Simulation summary

transition-state theory on rev-vdW-DF2//r2SCAN+rVV10 run on amorphous HfO2 with 6.7 OH/nm², SiCl4 adsorbed, A = 1.19 nm², P = 10 Pa (remark: not checked against measurements; one patch of a glass that a learned potential made) finished: log10 θeq of the intact molecule at 250 °C, neglecting reactions = -3.9
transition-state theory on rev-vdW-DF2//r2SCAN+rVV10 run on NH2-functionalized α-cristobalite SiO2(101) (4.9 groups nm⁻²), Mo(CO)6 adsorbed, A = 1.63 nm², P = 10 Pa (remark: not checked against measurements; the slab has a lower form; the surface is metastable, as it has a lower form) finished: log10 θeq of the intact molecule at 250 °C, neglecting reactions = -9.9
transition-state theory on rev-vdW-DF2//r2SCAN+rVV10 run on bare TiN(100), (cyclopentadienyl)indium adsorbed on a full inhibitor layer of butanethiol (bound by BuSH → C4H9S* + ½ H2; 5.6 per nm²), less one molecule per cell,, 1.78 nm² cell, gas at 10 Pa (remark: not checked against measurements; its electronic state is in doubt; the reference layer relaxed to a lower form; with estimated vibrations) finished: log10 θeq of the intact molecule at 250 °C, neglecting reactions = -9.6
transition-state theory on optB88-vdW//r2SCAN+rVV10 run on clean (110) surface of tungsten, Mo(CO)6 adsorbed on a full inhibitor layer of benzenethiol (bound by PhSH → C6H5S* + ½ H2; 2.0 per nm²), less one molecule per cell,, A = 1.48 nm², P = 10 Pa (remark: not checked against measurements; the adsorbed molecule has taken so much charge that it has all but reacted; with estimated vibrations) finished: log10 θeq of the intact molecule at 250 °C, neglecting reactions = 0.0
transition-state theory on rev-vdW-DF2//r2SCAN+rVV10 run on clean (111) surface of copper, (1-ethyl-1,4-cyclohexadiene)(ethylbenzene)ruthenium adsorbed, A = 1.48 nm², P = 10 Pa (remark: this method missed its lab check on desorption) finished: log10 θeq of the intact molecule at 250 °C, neglecting reactions = -5.1